Calculated properties

Q: What does r2SCAN give for the (110) facet of Nb3Rh in Fm-3m (6.8 Å thick film)?
A: The work function is 4.50 eV.

Task: estimate the MACE-MPA-0 (machine-learned potential) result for V4CrTe4 in I4/m.
Answer: E_form -0.26 eV per atom

Task: estimate the PET-MAD-S 1.6 (machine-learned potential) result for the (001) surface of TaRh2 in Cmcm (3.9 Å film).
Answer: surface energy per unit area 2.63 J/m2

Q: What does EAM (force field) give for W6Mo in C2/m?
A: The Voigt–Reuss–Hill shear modulus is 154.0 GPa, the Young's modulus (Voigt–Reuss–Hill average) is 394.9 GPa, the polycrystalline Poisson's ratio ν (Hill average) is 0.282, the polycrystalline longitudinal elastic wave velocity v_l is 5.322 km s⁻¹, the aggregate shear-wave velocity V_S is 2.930 km s⁻¹ and the Debye temperature from elastic wave velocities is 387.0 K.